Computed values

An O atom (bonded to 3 In and 1 Zn; 3.19 Å from the defect) at interstitial H (charge -1; as a hydroxyl; nearest metals Zn at 2.4 Å, In at 2.5 Å, In at 2.5 Å, In at 2.6 Å and Ga at 2.9 Å) in amorphous InGaZnO4 of low density (5.53 g/cm³) was studied in HSE06 on r2SCAN geometries (remark: such values missed their lab check; a learned potential made the glass; it may ionize in a larger cell; metals trap two of the electrons, and in HSE06 such forms are almost never as stable as charge +1), where its ¹⁷O quadrupole coupling constant (C_Q) equals -2.74 MHz.